We ran DFT-PBEsol on trigonal Cd1 Si2 Sr1 Zn2 (No. 164) and found that its density of states within about 0.2 eV of the Fermi level is 0.230 states/eV per atom, its shear modulus (Hill average) is 15.05 GPa, its Young's modulus (Hill average) is 41.74 GPa, its elastic constant C11 is 136.4 GPa, its elastic constant C12 is 52.34 GPa and its elastic constant C13 is 39.15 GPa.
When tetragonal Au1 Co1 N1 Sr2 (No. 123) is calculated with r2SCAN-L, the density of states within about 0.2 eV of the Fermi level is 0.457 states/eV per atom.
When Hf2GaBi3 (P-4m2) (-3% biaxial strain in the (001) plane) is calculated with DFT-HSE06, the density of states within about 0.2 eV of the Fermi level is 0.299 states/eV per atom, the energy relative to the unstrained cell is 27.98 meV/atom and the mean in-plane stress, positive in tension is -6.618 GPa.
We ran DFT-HSE06 on orthorhombic Pt2 Rh1 Zn1 (No. 25) and found that its density of states within about 0.2 eV of the Fermi level is 0.778 states/eV per atom and its mean Fermi velocity is 3.866 10⁵ m/s.
When hexagonal Cu1 Ge1 Lu1 (No. 194) (lattice parameters set to LuCuSi values) is calculated with DFT-HSE06, the density of states within about 0.2 eV of the Fermi level is 0.208 states/eV per atom.
When trigonal C2 Hf1 N2 Ta3 (No. 156) is calculated with DFT-PBEsol (remark: doubtful: the average over energy may be far from the value at the Fermi level itself, and can even change the other way), the density of states within about 0.2 eV of the Fermi level is 0.456 states/eV per atom.
When rhombohedral ordered In0.5Al0.5P0.25Sb0.75 (No. 160) (-1% (0001) biaxial strain) is calculated with AM05, the density of states within about 0.2 eV of the Fermi level is 0.048 states/eV per atom, the energy relative to the unstrained cell is 1.824 meV/atom and the mean in-plane stress, positive in tension is -1.079 GPa.
When tetragonal hafnium diantimonide (No. 129) is calculated with DFT-HSE06, the density of states within about 0.2 eV of the Fermi level is 0.309 states/eV per atom.